DFT results

Crystal & Case & Method & Remark & Result \\
\hline
amorphous InGa$_3$Zn$_2$O$_8$ with an amorphous HfO$_2$ overlayer & O atom (bonded to 1 H at 0.97 Å and 1 Ga at 1.88 Å with an angle of 107°; bonded to the added H; 6.2 Å into the amorphous InGa3Zn2O8 from the interface) at an O vacancy with added 2 H (charge +4; 6.2 Å into the amorphous InGa3Zn2O8 from the interface) in a stack & HSE06 ΔSCF & atoms' shifts narrowly missed their lab check; one small model of the interface; includes a wider rearrangement of the stack; atoms move off their sites; the passivant doesn't stay bonded at the defect & core-level O 1s binding-energy shift (relative to the same atom without the defect) 1.52 eV \\
monoclinic HfO$_2$(001) sandwiched between TiN(111) electrodes & O atom (bonded to 3 Hf at 2.05 to 2.11 Å; 2.5 Å from the defect's centre; 3.3 Å into the monoclinic HfO2(001) from the electrode's outer plane) at interstitial O (0.9 Å outside the electrode's outer plane) in a stack & PBEsol ΔSCF on r2SCAN geometries & atoms' shifts narrowly missed their lab check; one small model of the interface; the shift's zero is unsure by a few tenths of an eV & core-level O 1s binding-energy shift (relative to the mean line 3 to 5.5 Å from the metal in the monoclinic HfO2(001) without the defect) -0.23 eV; initial-state part of the O 1s shift (relative to the mean line 3 to 5.5 Å from the metal in the monoclinic HfO2(001) without the defect) -0.23 eV; final-state (screening) part of the O 1s shift (relative to the mean line 3 to 5.5 Å from the metal in the monoclinic HfO2(001) without the defect) 0.00 eV \\
a-Si$_2$N$_2$O terminated by NH$_2$ (1.7 nm⁻²), OH (3.4 nm⁻²) and NH (3.4 nm⁻²) & O atom (bonded to C, and to Si of the surface; accepting an H bond from O) of intact adsorbed butanal, θ = 0.85 nm⁻² & PBEsol ΔSCF on r2SCAN+rVV10 geometries & not checked against measurements; one small patch, and a learned potential made the glass; the surface is metastable, as it has a lower form & core-level O 1s binding-energy shift (relative to O bonded to C in gaseous butanal) -1.32 eV \\
amorphous SiO$_2$ with an amorphous HfO$_2$ overlayer & added O atom (bonded to 4 Hf at 2.02 to 2.59 Å; 2.8 Å into the amorphous HfO2 from the interface) at interstitial O (charge -2; 2.8 Å into the amorphous HfO2 from the interface) in a stack & PBEsol ΔSCF on HSE06 geometries & atoms' shifts narrowly missed their lab check; one small model of the interface; includes a wider rearrangement of the stack; atoms move off their sites & core-level O 1s binding-energy shift (relative to the mean line inside the amorphous HfO2 without the defect) -0.95 eV; initial-state part of the O 1s shift (relative to the mean line inside the amorphous HfO2 without the defect) -0.83 eV; final-state (screening) part of the O 1s shift (relative to the mean line inside the amorphous HfO2 without the defect) -0.12 eV \\